Within B3LYP-D4/C-PCM with no outer waters, aqueous [Cu(C6H4O2)2]²⁻ (square planar, doublet, ligand bound by 4 phenolic O; ligand, in any protonation state: catecholate) is found to have a bond length from Cu to the ligand's phenolic O of 1.954 Å.